{"formula": "C15H19ClN2OS", "sg": "P-1", "xc": "r2SCAN+rVV10", "shortest C–Cl distance [Å]": 1.74}
{"formula": "Na2MgBr4", "sg": "Cmmm", "xc": "r2SCAN+rVV10 shifted to the HSE06 gap", "refractive index n along [100] at λ = 589 nm": 1.74, "refractive index at 589 nm for light polarized along b": 1.74, "index of refraction along c at a wavelength of 589 nm": 1.75}
{"formula": "SrRhGe2Si", "sg": "I4mm", "xc": "DFT-r2SCAN", "Si 3p orbital occupancy per atom": 2.8, "EF-referenced center of mass of the occupied Si 3p partial DOS [eV]": -3.20}
{"formula": "Nb3Ni6Al2", "sg": "Im-3m", "xc": "DFT-r2SCAN", "mean atoms-in-molecules (AIM) basin volume for Nb [Å³]": 16.0, "mean atoms-in-molecules (AIM) basin volume for Ni [Å³]": 13.6, "mean atoms-in-molecules (AIM) basin volume for Al [Å³]": 6.7}
{"formula": "Na3Ga(SO4)3", "sg": "R-3", "xc": "DFT-r2SCAN", "average Bader charge of Na [e]": 0.91, "average Bader charge of Ga [e]": 2.14, "average Bader charge of S [e]": 4.09, "average Bader charge of O [e]": -1.43}
{"formula": "SrAg6In4", "sg": "P-6", "xc": "DFT-r2SCAN", "calculated bandgap energy [eV]": 0.00}
{"formula": "TlRuCl6", "sg": "R-3m", "xc": "r2SCAN+rVV10 shifted to the HSE06 gap", "calculated optical absorption onset relative to Eg [eV]": 0.16, "absorption threshold for vertical transitions at α = 10 μm⁻¹ [eV]": 1.71, "linear absorption coefficient (direct transitions, 589 nm) [per μm]": 37, "limiting efficiency of a 0.5-micrometre-thick solar cell based on the direct absorption spectrum [%]": 26.3}
{"formula": "Y2WMoC3", "sg": "Cm", "xc": "DFT-r2SCAN", "plasma frequency [eV]": 2.60, "vF,rms [×10⁵ m/s]": 3.11, "product of resistivity and mean free path [×10⁻¹⁶ Ω m²]": 25.0, "ħω_p,min [eV]": 2.11, "ωp,max [eV]": 2.99, "resistivity scaling figure of merit ρλ for the best axis [×10⁻¹⁶ Ω m²]": 19.5}
{"formula": "spinel Li2ZnMn3O8", "xc": "r2SCAN+U", "effective valence band density of states (300 K) [cm^-3]": 1e+21, "energy separation to the next valence band of the same spin [eV]": 0.00, "energy distance to the opposite-spin VBM [eV]": 0.46}
{"formula": "CeCI", "sg": "C2/m", "xc": "r2SCAN+rVV10", "cohesive energy (E_coh) [eV atom⁻¹]": 5.54, "density [g/cm³]": 5.80, "ΔEf with SOC [eV atom⁻¹]": -1.028}
{"formula": "Li2CuAsO4", "sg": "Pmn21", "xc": "DFT-r2SCAN", "density-of-states mass of conduction electrons [m_0]": 0.54, "effective density of states for electrons at T = 300 K [cm^-3]": 9.9e+18, "gap to the next-higher conduction band [eV]": 2.29, "hole mass [m_0]": 8.0, "effective hole mass for density of states calculations [m_0]": 21, "effective valence band density of states (300 K) [cm^-3]": 2.4e+21}
{"formula": "Sc4Pt2CuAu", "sg": "R-3m", "xc": "DFT-r2SCAN", "reflectivity (450 nm) [%]": 21, "reflectivity (550 nm) [%]": 37, "reflectivity (633 nm) [%]": 55, "reflectivity (650 nm) [%]": 58}
{"formula": "Ba2Pd6SnGe", "sg": "C2/m", "xc": "DFT-r2SCAN", "zz component of the Ba electric-field-gradient tensor in its principal axis system [×10²¹ V/m²]": 3.85, "quadrupole asymmetry parameter for barium": 0.42, "abs(CQ) for Ba [MHz]": 22.0, "highest zero-field quadrupole resonance frequency of the Ba nuclei [MHz]": 11.3, "zz component of the Sn electric-field-gradient tensor in its principal axis system [×10²¹ V/m²]": -18.2, "quadrupole asymmetry parameter for tin": 0.08}
{"formula": "BaPtSi2", "sg": "R-3m", "xc": "DFT-r2SCAN", "Ba-5d N(EF) per eV per Ba atom": 0.41, "Pt-5d N(EF) per eV per Pt atom": 0.15, "Si-3p N(EF) per eV per Si atom": 0.29}
{"formula": "copper(II) diselenite (CuSe2O5)", "sg": "P2_1/c", "xc": "DFT-r2SCAN", "E_f [eV atom⁻¹]": -0.77}
{"formula": "Na6W6O19(SeO3)2", "sg": "C2", "xc": "DFT-r2SCAN", "electron band mass [m_0]": 11.00}